Formula  Space group  Case  Functional  Remark  Result
amorphous indium gallium zinc oxide with an atomic ratio of In:Ga:Zn = 2:1:2  -  Zn atom (neighbours O at 1.93, 2.03, 2.05 and 2.14 Å; H at 1.79 Å; nearest metal Zn at 2.88 Å; 1.79 Å from the defect) at interstitial H (charge -1; as H on metal; nearest metals Zn at 1.8 Å, In at 1.8 Å, Zn at 3.0 Å, Ga at 3.0 Å and In at 3.0 Å)  r2SCAN ΔSCF  not checked against measurements; a learned potential made the glass; usually not the lowest form at this charge; includes a lasting rearrangement of the glass; without the cell's charged background, about 0.2 eV higher per unit of positive charge  Zn 2p core-level binding energy shift relative to the Zn average in the defect-free film -0.07 eV
monoclinic O2Zr  P2_1/c  v(O)-Cl(O) associate, charge -2, spin 1/2, on the O site with 4 Zr at a mean 2.21 Å and the O site with 3 Zr at a mean 2.09 Å, about C1 symmetry, nucleus: O with 4 Zr at 2.14 to 2.30 Å, 2.3 Å from the atom with the most spin  PBEsol on HSE06 geometries  the sign means little, as η is near 1  ¹⁷O C_Q 0.55 MHz
RhSi  Pnma  off-center B on Rh's site  PBEsol + defect scattering theory  not checked against measurements; only the initial slope, as a whole at.% may add far less  Δρ_0,avg/c in the dilute limit 163 μΩ cm per at.%
reaction Si2H6* → 2 SiH3* on Si-terminated tetragonal MoSi2(112)  -  -  harmonic transition-state theory on optB88-vdW//rev-vdW-DF2  the same calculation in rev-vdW-DF2 missed its lab check on barriers; DFT didn't follow the whole path  log₁₀ of the forward rate constant k_f (s⁻¹) at 200 °C 5.0; log₁₀ of the forward rate constant k_f (s⁻¹) at 300 °C 6.2; log₁₀ of the forward rate constant k_f (s⁻¹) at 400 °C 7.0; 300 °C reverse rate constant per site at unit coverages, log10(k/s⁻¹) -5.0; base-10 logarithm of the reactive sticking coefficient at 300 °C -5.2
In-Zn-O in the amorphous phase (In:Zn at. ratio 1:1)  -  In atom (neighbours O at 2.12, 2.13, 2.20 and 2.21 Å; nearest metal Zn at 3.02 Å; 1.86 Å from the defect) with the most spin in its sphere at an O vacancy (charge +1; the missing O was bonded to 2 In and 1 Zn; nearest metals In at 1.9 Å, In at 2.0 Å, Zn at 2.1 Å, Zn at 3.4 Å and Zn at 3.4 Å)  LAK on r2SCAN geometries  a learned potential made the glass; it may ionize in a larger cell; this form is never the stable one in HSE06  N_s↑ − N_s↓ in the atom's PAW sphere 0.107 electrons; n_p↑ − n_p↓ within the atomic PAW sphere 0.077 electrons; on-site d spin population (PAW sphere) 0.000 electrons
Si(100)-(2×1):Cl with one Cl on each dimer atom  -  etch step (*Ge)2(*SiCl)SiCl + Cl(g) → (*Ge)2SiCl2 + *SiCl• (Cl• breaking the Si-Si dimer bond; Ge in place of two of the site's Si neighbours), A = 1.18 nm² per surface cell  rev-vdW-DF2//r2SCAN+rVV10  r2SCAN+rVV10 missed its lab check on barriers; a structure isn't fully relaxed; its electronic state is in doubt; other bonds change too; semilocal DFT tends to lower or remove radicals' barriers; the etchant has already bound at the start; the path was followed in a higher electronic state; the saddle may be that of another motion  activation energy barrier, intermediate as reference 0.16 eV; max_(i<j) (E_j − E_i) along the reaction path 0.16 eV
B-doped wurtzite GaN with B on 4.17% of cation sites  -  (0001) film, -1% epitaxial strain, one Ga46B2N48 SQS supercell, single-domain state  r2SCAN+rVV10  -  e33^clamped-ion -0.90 C/m2; internal-strain term of e33 1.52 C/m2; C33 at fixed internal atomic coordinates 497 GPa
MgCl2 (10-14)  -  reaction Mg* + Cl* + Hacnac(g) → Mg(acnac)* + HCl(g) (acnac = 4-iminopent-2-en-2-olate) at a top Mg atom (originally bonded to 5 Cl), A = 1.56 nm² per surface cell  HSE06-D3(BJ)//r2SCAN+rVV10  not checked against measurements  reaction energy of the ligand uptake step 0.11 eV
Al-doped HfO2/SiO2 bilayer on the Si(001) substrate  -  O atom (bonded to 2 Si at 1.66 to 1.68 Å and 1 Hf at 2.74 Å; 0.8 Å into the amorphous SiO2 from the SiO2/HfO2 interface nearest the channel's lower face) in a stack  r2SCAN ΔSCF on HSE06 geometries  atoms' shifts narrowly missed their lab check; one small model of the interface  O 1s core-electron binding-energy shift ΔE_b against the interior average of the amorphous SiO2 on the top face of the channel 0.83 eV
methylated amorphous SiO2 (a model of SiOCH), with 2.8 Si-CH3 and 1.4 OH per nm²  -  WF6 adsorbed, 1.45 nm² cell, gas at 10 Pa  transition-state theory on rev-vdW-DF2//r2SCAN+rVV10  not checked against measurements; one patch of a glass that a learned potential made; the slab may have a lower form  log10(θ) at adsorption-desorption equilibrium for the intact molecule, 250 °C, reactions ignored -8.9
AlN  -  C(N), lowest-energy configuration for each charge state  HSE06  not checked against measurements  lowest principal elastic dipole moment at charge 0 (positive sign: defect expands the lattice) 0.9 eV; P_2 (q = 0), elastic dipole tensor eigenvalue with P_1 ≤ P_2 ≤ P_3 (positive for expansion) 7.5 eV; highest principal component of the elastic dipole tensor, P_max (charge state 0, positive for expansion of the host) 7.6 eV
amorphous indium gallium zinc oxide with an atomic ratio of In:Ga:Zn = 2:1:1  -  In atom (with a share of the trapped electrons; neighbours O at 2.15, 2.18, 2.19, 2.22 and 2.33 Å; nearest metal Ga at 3.06 Å; 2.11 Å from the defect) at an O vacancy (charge 0; the missing O was bonded to 2 In and 2 Zn; nearest metals Zn at 1.6 Å, Zn at 1.9 Å, In at 2.1 Å, In at 2.5 Å and Ga at 3.4 Å)  r²SCAN  such values missed their lab check, which had only other elements; a learned potential made the glass; the sign means little, as η is near 1  ¹¹⁵In quadrupolar coupling constant C_Q 185 MHz; asymmetry η_Q of the quadrupole coupling tensor 0.91
aqueous-phase hydrolysis of the Si-O linkage by water in the Si(OH)3-OSiH3 cluster representing SiO2  -  neat H₂O, associative path, 6 added explicit H₂O  ωB97M-V/SMD//B3LYP-D4  this method missed its lab check; in ωB97M-V/SMD it lies below a neighboring minimum, so is no barrier from that side  Gibbs free energy of the first transition state (Si-O bond formation and H transfer) relative to the separated reactants at 25 °C 65.1 kJ/mol; G(TS2) − G(separated reactants) for H transfer at 25 °C 74.6 kJ/mol; G_rel of the 3rd TS (Si-O bond-breaking step, T = 25 °C, zero at isolated reactants) 70.6 kJ/mol
Mo/o-Hf0.5Zr0.5O2/Mo stack in short circuit ((001)-oriented Pca2_1 film, (110)-oriented metal)  -  10 cation planes thick, ordered alloy, bcc Mo strained to fit the film, abrupt single-domain model, polarization counted from cubic fluorite, planes counted from the interface that the polarization points away from  r2SCAN+rVV10  not checked against measurements  out-of-plane polar cation–anion displacement in cation layer 8 0.29 Å; out-of-plane polar cation–anion displacement in cation layer 9 0.28 Å
ligand exchange [Ti(OH)4(H2O)2] + C5H9NO2 → [Ti(C5H8NO2)(OH)3(H2O)] + 2 H2O in water  -  ligand, in any protonation state: L-prolinate  PBE0-D3(BJ)/SMD//B3LYP-D4 with no outer waters  not checked against measurements, and ωB97M-V/SMD's mean absolute error on binding constants is 8.1 log units  log K_eq at 25 °C 7.3
hydrogenated amorphous silicon nitride (SiN:H) with 20% H (modelled as Si44N62H26)  -  one He atom, at one cell's lowest site, centred 2.11 Å from the nearest atom of the undisturbed glass, closest contact He to H 2.13 Å  PBE0-D3(BJ) on r2SCAN+rVV10 geometries  not checked against measurements; the glass is a bond-switching model  E(host + dissolved gas) − E(host) − E(free gas) 0.03 eV